| compound | system | functional | remark | common logarithm of the rate constant in s⁻¹ for the adsorbed reactant to cross the barrier at 400 °C | common logarithm of the rate constant in s⁻¹ for the adsorbed reactant to cross the barrier at 600 °C | common logarithm of the rate constant in s⁻¹ for the adsorbed reactant to cross the barrier at 800 °C | common logarithm of the rate constant in s⁻¹ for the adsorbed reactant to cross the barrier at 1000 °C |
|---|---|---|---|---|---|---|---|
| clean Si(001)-2×1 | reaction AsH3(g) → AsH2* + H* (dissociative adsorption) at the two atoms of one dimer (bare Ge and bare Ge), 2.36 nm² cell | transition-state theory on HSE06-D3(BJ)//r2SCAN+rVV10 | r2SCAN+rVV10 missed its lab check on barriers; the adsorbed state is at another site | 6.1 | 7.6 | 8.6 | 9.2 |